First-principles data

compound & space group & case & method & remark & result \\
\hline
Ga₃Al₂N₄P & #160 & - & HISS & - & calculated VBM–CBM gap 0.00 eV \\
NbMoSSe3 & P3m1 & - & HISS & - & mean density of states in a window of roughly ±0.2 eV centred on E_F 0.350 states/eV per atom \\
AlCl₃ & #148 & at 1.5 GPa & CHGNet 0.3.0+D3(BJ) (machine-learned potential) & without LO-TO splitting & top zone-centre optical mode 392 cm-1 \\
In2B3N2Sb3 & Imm2 & - & r²SCAN & - & calculated VBM–CBM gap 0.00 eV \\
RbLiGa₂S₄ & #82 & biaxial ε_∥ = +2%, (100) plane & r²SCAN & - & frequency of the lowest Γ-point optical mode (negative values denote imaginary frequencies) 20.58 cm-1 \\
K₂SbO₃F & #107 & - & r²SCAN & - & E_form -2.03 eV per atom \\
Pd₂AuCu₃ & #123 & - & BEEF-vdW & - & E_form -0.12 eV per atom \\
MoN₂F₄ & #2 & +1.6% [100] uniaxial strain & rMS-RPBEl & - & largest local magnetic moment (spin contribution) 1.745 Bohr magnetons \\
Sn₄PbSeTe₄ & #160 & - & r2SCAN+rVV10 & doubtful: the gap is so narrow that the bands may be inverted & average electron effective mass 0.17 m_0 \\
Ta₂Ti₃N₅ & #187 & - & r²SCAN & - & net magnetization 0.28 μB per atom \\
InAl & #59 & - & GGA-PBEsol & - & mean density of states in a window of roughly ±0.2 eV centred on E_F 0.416 states/eV per atom; ⟨v_F⟩ 11.07 10⁵ m/s; isotropically averaged Drude plasma energy 10.57 eV; directionally averaged resistivity–mean free path product 6.494 10⁻¹⁶ Ω m² \\
MgZnPt2O6 & R3 & - & B3PW91 & - & average volume per atom 10.6 Å3/atom \\